Calculated properties

## isolated Al adatom on 2 ML of pseudomorphic Al on Ru(0001)
transition-state theory on RPBE with r2SCAN+rVV10's prefactor results
remark: not checked against measurements; the adatom is metastable, as it's lower once it enters or rearranges the surface; the added element's arrangement is assumed
per-path rate constant for hopping in the lowest-barrier direction at 25 °C: 1.7e+11 s⁻¹

## Cl adatom on Cu(111)
transition-state theory on r2SCAN+rVV10 results
remark: this method missed its lab check on barriers
per-path rate constant for hopping in the lowest-barrier direction at 25 °C: 8.3e+10 s⁻¹

## single adatom of Ru on W(110) with one quarter of its top-layer sites taken by Al
transition-state theory on RPBE with r2SCAN+rVV10's prefactor results
remark: not checked against measurements; the added element's arrangement is assumed
per-path rate constant for hopping in the lowest-barrier direction at 25 °C: 1.5e-07 s⁻¹
per-path rate constant for hopping in the lowest-barrier direction at 100 °C: 0.0010 s⁻¹
per-path rate constant for hopping in the lowest-barrier direction at 250 °C: 25 s⁻¹
per-path rate constant for hopping in the lowest-barrier direction at 400 °C: 6600 s⁻¹